Simulation summary

Formula & Case & Method & Remark & Result \\
\hline
amorphous phase of La$_{2}$Si$_{2}$O$_{7}$ & reaction Si-O + HCl → Si-Cl + H-O of one molecule with one Si-O bond, at one typical 1.69 Å bond of the attacked SiO4 unit, leaving O shared by 2 Si and 1 La, its other bonds at 90° and 135° to this one & transition-state theory on r2SCAN+rVV10 & not checked against measurements; a learned potential made the glass; other bonds change too; may be several orders of magnitude too high; the search is unsure in glasses with a metal; the highest of 3 saddles; leaves out any barrier to the bond's final parting; includes a lasting rearrangement of the glass; no tunnelling or back reaction & log10 of the rate per bond in s⁻¹ (in equilibrium with the gas at 1 bar, 25 °C) -50.5 \\
amorphous TiSi2O6 & reaction Si-O + H2O → Si-OH + H-O of one molecule with one Si-O bond, at one 1.66 Å bond picked for a low transition state, with the attacked Si bonded to 4 O, and the leaving O to 1 Si and 1 Ti at an angle of 142° to the bond & transition-state theory on r2SCAN+rVV10 & not checked against measurements; a learned potential made the glass; other bonds change too; the search is unsure in glasses with a metal; rough, as the saddle's unstable mode wasn't resolved; counted from a lower form of the glass; no tunnelling or back reaction & log10 of the rate per bond in s⁻¹ (in equilibrium with the gas at 1 bar, 400 °C) 4.5; log10 of the rate per bond in s⁻¹ (in equilibrium with the gas at 1 bar, 900 °C) 4.5 \\
amorphous Ta3N5 & reaction Ta-N + CH3OH → Ta-OCH3 + H-N of one molecule with one Ta-N bond, at one 1.98 Å bond picked for a low transition state, with the attacked Ta bonded to 5 N, and the leaving N to 3 Ta at angles of 95° and 159° to the bond & transition-state theory on r2SCAN+rVV10 & not checked against measurements; a learned potential made the glass; other bonds change too; may be several orders of magnitude too high; the search is unsure in glasses with a metal; the attacked bond doesn't fully break; no tunnelling or back reaction & log10 of the rate per bond in s⁻¹ (in equilibrium with the gas at 1 bar, 25 °C) -14.9 \\
amorphous GeS2 & reaction S-S + NH3 → S-NH2 + H-S of one molecule with one S-S bond, at one 2.05 Å bond picked for a low transition state and for a low product, with the attacked S bonded to 1 S and 1 Ge, and the leaving S to 1 S and 1 Ge at an angle of 104° to the bond & transition-state theory on r2SCAN+rVV10 & not checked against measurements; a learned potential made the glass; other bonds change too; may be several orders of magnitude too high; no tunnelling or back reaction & log10 of the rate per bond in s⁻¹ (in equilibrium with the gas at 1 bar, 25 °C) -19.9 \\